First-principles data

[revPBE] Al2SeS, sheet, +6% biaxial strain in its plane: effective mass of electrons = 0.38 mₑ
[PBE+D3(BJ)] NaBiO2 (space group P4mm, no. 99): effective mass of electrons = 0.32 mₑ